| Compound | Symmetry | System | Method | Remark | Result |
|---|---|---|---|---|---|
| AlB₃N₄ | P-43m | gallium-for-boron substitution, 1 out of 12 | mBEEF | - | substitution energy 1.73 eV |
| double perovskite Ba₂MgUO₆ | - | lead-for-magnesium substitution, 1 out of 4 | DSH | - | theoretical energy of the lowest unoccupied state relative to the highest occupied state 3.283 eV |
| Fr₂HCl | R-3m | neutral native francium interstitial, 28-atom simulation cell | PBEsol | doubtful: the moment doesn't fit the electron count, so bands are partly filled on this k-mesh | cell spin magnetic moment 0.750 μB; highest spin moment of any atom 0.013 μB |
| CuInSn | F-43m | - | PET-OMAD-S (machine-learned potential) | - | ΔHf -0.03 eV per atom |
| Cd₂₅Fe₂S₂₇ | Imm2 | close dopant pair | PET-OMat-S (machine-learned potential) | - | defect–defect interaction energy (negative if attractive) -0.254 eV |
| HfNi₂Si₂ | I4/mmm | cadmium-for-hafnium substitution, 1 out of 5 | HSE06 | doubtful: it includes the strain energy of another functional's geometry | substitution energy 3.59 eV |
| ScAl5As5Se | P1 | - | AM05 | doubtful: it includes the strain energy of another functional's geometry | formation energy referenced to the C2/m phases of Sc₆As₅Se and Al₆As₅Se 44.76 meV/atom |
| MnRuFeAl | R3m | - | PBEsol+DMFT | - | largest screened d-shell local moment in the paramagnetic phase 2.574 μB; largest instantaneous d-shell magnetic moment 2.968 μB |